Calculated properties

r2SCAN with spin–orbit coupling gives Rb2CaThS4 [P2/m] a spin-orbit-induced spin splitting in the valence band of 0.00 meV, a linear spin-splitting coefficient for holes of 0.00 eV Å, a conduction-band spin splitting of 0.00 meV and a linear spin-splitting coefficient of the conduction band of 0.00 eV Å.
r2SCAN gives CuNiFe2Cr8S16 [R3m] an avg. Bader vol. (Cu) of 13.8 Å³, an avg. Bader vol. (Ni) of 13.4 Å³, an avg. Bader vol. (Fe) of 12.4 Å³, an avg. Bader vol. (Cr) of 9.5 Å³ and an avg. Bader vol. (S) of 22.3 Å³.